A-type La$_2$O$_3$, complex formed by a Zr-on-La substitution and a missing O atom, charge +2, spin 1/2, on the O site with 4 La at a mean 2.39 Å, about C3v symmetry, nucleus: La with 7 O at 2.35 to 2.79 Å, 3.72 Å from the atom with the most spin
functional: DD-PBE0 on HSE06 geometries
remark: hardly checked against measurements for such a metal; the orbital term is left out, and may be large; the isotropic part lacks core polarization
¹³⁹La Fermi contact hyperfine coupling: 37.3 MHz
anisotropic ¹³⁹La hyperfine coupling constant b (A∥ = a + 2b): 3.50 MHz